First-principles data

ZnIrY [P31m] by GGA-PBEsol => unit cell dimension a 7.019 Å, c lattice constant 3.889 Å
TiP<sub>2</sub>O<sub>6</sub>F<sub>2</sub> [P-3m1], two-dimensional crystal, 3L by HISS => CBM depth below vacuum 4.86 eV